Formula & Symmetry & Method & Remark & Net magnetic moment [μB per atom] \\
\hline
Mn7TeO12 & R-3 & r²SCAN & the magnetic order is undecided & 1.25 \\
BaBi3O5Cl & Cm & r2SCAN+rVV10 & - & 0.00 \\
SmRu2SiN & Cmcm & GGA-PBE & 4f moments left out & 0.00 \\
Sc$_{3}$Zr$_{5}$Co$_{4}$Si$_{8}$ & Pm & GGA-PBEsol & - & 0.00 \\
MgCoNi6H2 & Fm-3m & r²SCAN & - & 0.45 \\
KCu$_{2}$Se$_{2}$ & I4/mmm & r²SCAN & - & 0.00 \\
CsKSn2 & C2/c & r²SCAN & - & 0.00 \\
TbOF & R$\bar{3}$m & r²SCAN & 4f moments left out & 0.00 \\
Cr$_{2}$VF$_{6}$ & C2 & r2SCAN+U & - & 0.56 \\
PbZnIn$_{2}$Se$_{4}$ & I222 & r2SCAN+rVV10 & - & 0.00 \\
LaY$_{2}$H$_{4}$ & R$\bar{3}$m & r²SCAN & - & 0.08 \\
Na$_{4}$Co$_{3}$F$_{12}$ & P$\bar{1}$ & r2SCAN+U & - & 0.26 \\
AgF$_{3}$ & Fd$\bar{3}$m & r²SCAN & - & 0.00 \\
Cs$_{2}$KScCl$_{6}$ & R3 & r2SCAN+rVV10 & - & 0.00 \\
SrPbU$_{2}$O$_{8}$ & R$\bar{3}$m & r2SCAN+rVV10 & - & 0.00 \\
LaIrZn & P-62m & r²SCAN & - & 0.00 \\
Y$_{2}$CuGeBi & P6$_{3}$/mmc & r²SCAN & - & 0.00 \\
Cr$_{2}$OCl$_{2}$ & C2/m & r2SCAN+U & - & 0.00 \\
Ba$_{2}$LaOsO$_{6}$ & R$\bar{3}$ & PBE0 & - & 0.00 \\
W$_{3}$S$_{14}$ & Cm & r2SCAN+rVV10 & - & 0.00 \\
CsTaO$_{2}$F$_{2}$ & P$\bar{6}$2m & r2SCAN+rVV10 & - & 0.00 \\
TiCl$_{2}$F & P4$_{2}$/mmc & r2SCAN+rVV10 & the magnetic order is undecided & 0.00 \\
Cs2Cu2SnS4 & C222 & HSEsol & - & 0.00 \\
Li8Au2S5 & I4/m & r²SCAN & - & 0.00 \\